With r2SCAN, we obtain for Al1 B2 O6 Sc1 (space group C2/c) a formation energy of -3.1 eV/atom. With r2SCAN, we obtain for Mo1 N4 W1 (space group Pm-3n) (spin polarization neglected) a formation energy of -0.2 eV/atom.